{"compound": "orthorhombic Ni2Si (dinickel silicide)", "space_group": "No. 62", "system": "P at a vacancy trap on the Si sublattice, P in 9-fold Ni coordination", "method": "r²SCAN", "vibrational energy ħω of P in the fixed host (lowest of three modes) [meV]": 32, "vibrational energy ħω of P in the fixed host (middle of three modes) [meV]": 42, "vibrational energy ħω of P in the fixed host (highest of three modes) [meV]": 43}